gas-phase protolysis ScCp2Cl + CH3OH → Sc(CH3O)Cp2 + HCl
functional: collision-limit rate theory on ωB97M-V//ωB97X-D3(BJ)
remark: this method missed its lab check on rates; no saddle was found, and the real rate may be far lower
log10 of an upper bound on the reaction probability per collision (100 °C, high-pressure limit): -8.5
log10 of an upper bound on the reaction probability per collision (200 °C, high-pressure limit): -7.0
log10 of an upper bound on the reaction probability per collision (300 °C, high-pressure limit): -6.0
log10 of an upper bound on the reaction probability per collision (400 °C, high-pressure limit): -5.3